Calculated properties

formula & case & functional & remark & result \\
\hline
gas-phase reaction SiH3(SiMe3) → SiH3 + SiMe3 & - & r²SCAN-D4//PBE0-D3(BJ) & - & bond dissociation enthalpy at 298 K 303.3 kJ/mol \\
gas-phase reaction NiI → Ni + I & - & r²SCAN-D4//PBE0-D3(BJ) & spin-orbit coupling is treated only roughly; a ground state's spin is unsure & bond dissociation enthalpy at 298 K 267.9 kJ/mol \\
gas-phase reaction SnMe3(NEtMe) → SnMe3 + NEtMe & - & r²SCAN-D4//PBE0-D3(BJ) & not checked against measurements & bond dissociation enthalpy at 298 K 234.8 kJ/mol \\
gas-phase reaction In(triaz)3 → In(triaz)2 + triaz & triaz: 1,3-diisopropyltriazenido & ωB97M(2)//PBE0-D3(BJ) & not checked against measurements & bond dissociation enthalpy at 298 K 346.2 kJ/mol \\
gas-phase reaction Ni(CO)3(PH3) → Ni(CO)2(PH3) + CO & - & r²SCAN-D4//PBE0-D3(BJ) & this method missed its lab check & bond dissociation enthalpy at 298 K 148.2 kJ/mol \\
the gas-phase reaction In(guan) → In + guan & guan: N,N'-diisopropyl-2-dimethylamidoguanidinato & ωB97M(2)//PBE0-D3(BJ) & not checked against measurements; spin-orbit coupling is treated only roughly & bond dissociation enthalpy at 298 K 324.9 kJ/mol \\
the gas-phase reaction ZnMe(iBu) → ZnMe + iBu & - & CCSD(T)//PBE0-D3(BJ) & the same calculation in ωB97M-V missed its lab check & bond dissociation enthalpy at 298 K 309.0 kJ/mol \\
the gas-phase reaction Hf(NHiPr)(NMe2)3 → Hf(NMe2)3 + NHiPr & - & PBE0-D3(BJ) & not checked against measurements & bond dissociation enthalpy at 298 K 404.7 kJ/mol; reaction entropy at 298 K and 1 bar 195 J/(mol K) \\
the gas-phase reaction YCp3(AsH3) → YCp3 + AsH3 & - & PBE0-D3(BJ) & not checked against measurements & bond dissociation enthalpy at 298 K 42.0 kJ/mol; reaction entropy at 298 K and 1 bar 145 J/(mol K) \\
the gas-phase reaction HfCl(OiPr)3 → HfCl(OiPr)2 + OiPr & - & ωB97M-V//PBE0-D3(BJ) & not checked against measurements & bond dissociation enthalpy at 298 K 505.3 kJ/mol; Gibbs energy of reaction at 298 K and 1 bar 449 kJ/mol; Gibbs energy of reaction at 500 K and 1 bar 407 kJ/mol; Gibbs energy of reaction at 700 K and 1 bar 366 kJ/mol \\
gas-phase reaction HfCl3(NHiPr) → HfCl3 + NHiPr & - & ωB97M(2)//PBE0-D3(BJ) & not checked against measurements & bond dissociation enthalpy at 298 K 436.9 kJ/mol \\
gas-phase reaction AlMeCl2(PMe3) → AlMeCl2 + PMe3 & - & ωB97M(2)//PBE0-D3(BJ) & this method missed its lab check & bond dissociation enthalpy at 298 K 122.3 kJ/mol \\